Computed values

[BEEF-vdW] TiNbCN [#109]: density of states within about 0.2 eV of the Fermi level = 0.355 states/eV per atom
[HSE] Nb3TiC2Ge2 [#156], (11-20) face, t_film = 7.9 Å: density of states within about 0.2 eV of the Fermi level = 0.378 states/eV per atom
[HSE] TiPdZn2 [#216], (110) face, t_film = 8.6 Å: density of states within about 0.2 eV of the Fermi level = 0.333 states/eV per atom
[LDA] HfNb6Mo2, (001) film, about 9 Å thick (on the ordered crystal's own axes), with Ti for the outermost Nb: density of states within about 0.2 eV of the Fermi level = 0.980 states/eV per atom
[WC] Mn3Ge [#221]: density of states within about 0.2 eV of the Fermi level = 1.124 states/eV per atom, mean Fermi velocity = 1.880 10⁵ m/s, spin polarisation near the Fermi level = 58.61 %, largest spin moment on one atom = 1.740 μB; vs measured: Mn3Ge (D0_19, P63/mmc): ordered moment 2.4 μB (for Mn, 77 K, composition Mn3.4Ge)
[HSE] HfZrCuSi4 [#63], (001) face, t_film = 7.3 Å: density of states within about 0.2 eV of the Fermi level = 0.297 states/eV per atom
[r²SCAN] Ag8Cu, (001) film, about 11 Å thick ({311} on the underlying cubic axes), with Hg for the outermost Ag: density of states within about 0.2 eV of the Fermi level = 0.259 states/eV per atom
[r²SCAN] MgPd5Al4 [#123], (110) face, t_film = 8.6 Å: density of states within about 0.2 eV of the Fermi level = 0.383 states/eV per atom
[r²SCAN] Fe4Ir [#87]: density of states within about 0.2 eV of the Fermi level = 0.508 states/eV per atom, spin polarisation near the Fermi level = 10.98 %, largest spin moment on one atom = 2.795 μB
[GGA-PBEsol] Mg2NiAg [#123], (110) face, t_film = 6.5 Å (remark: doubtful): density of states within about 0.2 eV of the Fermi level = 0.480 states/eV per atom
[HISS] CoPtCu2 [P4mm], (110) surface, 3.8 Å film: density of states within about 0.2 eV of the Fermi level = 0.308 states/eV per atom, largest spin moment on one atom = 2.499 μB
[LDA] Zr4N [#64]: density of states within about 0.2 eV of the Fermi level = 0.791 states/eV per atom
[HSE] V2Co2Au [#127]: density of states within about 0.2 eV of the Fermi level = 0.590 states/eV per atom
[GGA-PBEsol] CrMoCN [#164]: density of states within about 0.2 eV of the Fermi level = 0.388 states/eV per atom, shear modulus (Hill average) = 264.1 GPa, Young's modulus (Hill average) = 640.8 GPa, elastic constant C11 = 653.8 GPa, elastic constant C12 = 182.6 GPa, elastic constant C13 = 211.7 GPa
[r²SCAN] Sc3GaO, (110) surface slab, slab thickness of about 13 Å, indexed in the ordered cell, Sc atoms nearest the surface replaced with In: density of states within about 0.2 eV of the Fermi level = 0.533 states/eV per atom
[GGA-PBEsol] Ni8Cu3 [#12], (100) face, t_film = 3.8 Å: density of states within about 0.2 eV of the Fermi level = 1.592 states/eV per atom, spin polarisation near the Fermi level = -74.03 %, largest spin moment on one atom = 0.713 μB
[GGA-PBEsol] VMo [Fd-3m], (311) surface, 11.0 Å film: density of states within about 0.2 eV of the Fermi level = 0.946 states/eV per atom
[r²SCAN] Sc2Pt2In [#127], (100) face, t_film = 11.3 Å (remark: doubtful): density of states within about 0.2 eV of the Fermi level = 0.485 states/eV per atom
[WC] Mn2NiAl3 [P4/mmm], (110) surface, 5.9 Å film: density of states within about 0.2 eV of the Fermi level = 0.671 states/eV per atom, largest spin moment on one atom = 3.612 μB
[SCAN+rVV10] Rh3Zn2Sb [#164], (11-20) face, t_film = 8.7 Å: density of states within about 0.2 eV of the Fermi level = 0.466 states/eV per atom
[HSE03] Pd3Te2, (010) surface slab, ~11 Å thick, outermost Te replaced by Se: density of states within about 0.2 eV of the Fermi level = 0.519 states/eV per atom
[r²SCAN] Cd2HgO3 [#166], (10-10) face, t_film = 3.9 Å: density of states within about 0.2 eV of the Fermi level = 0.333 states/eV per atom
[LDA] CaTcF6 [#225], (001) face, t_film = 8.3 Å: density of states within about 0.2 eV of the Fermi level = 1.903 states/eV per atom
[GGA-PBEsol] Ti2NbSb [#123]: density of states within about 0.2 eV of the Fermi level = 0.794 states/eV per atom, mean Fermi velocity = 3.159 10⁵ m/s, shear modulus (Hill average) = 72.84 GPa, Young's modulus (Hill average) = 186.2 GPa, elastic constant C11 = 216.1 GPa, elastic constant C12 = 110.6 GPa